When interstitial H in non-crystalline InGaZnO₄ (independent structural model 6 with 168 atoms) is calculated with HSE06 (remark: a learned potential made the glass; not checked against measurements; the RPA puts such levels lower in energy), the transition level below conduction band (+1/-1, between each charge's most stable site, counting only the hydride at -1) is -0.95 eV and the transition level below conduction band (+1/-1, between each charge's most stable site) is -0.80 eV.
We ran HSE06 on O-vacancy defect in an a-In-Ga-O film composition of In:Ga = 1:5 (atomic) (independent structural model 2 with 180 atoms) (remark: a learned potential made the glass; not checked against measurements; the RPA puts such levels lower in energy) and found that its transition level below conduction band (+2/0, between each charge's most stable site) is 0.10 eV.